When a near-interface Ga dangling bond (three N neighbours) with an extra F, SiO2 on polar-face GaN (0.6 Å deep in GaN, interface 1, Ga-face (0001) GaN/SiO2) is calculated with r2SCAN (remark: one site in one model; the site was built around H, so may be tight; a lower structure may be missing; not checked against measurements), the Eb,F (positive if bound) w.r.t. interstitial F 4.9 Å into GaN at EF = EV(GaN) is 3.59 eV.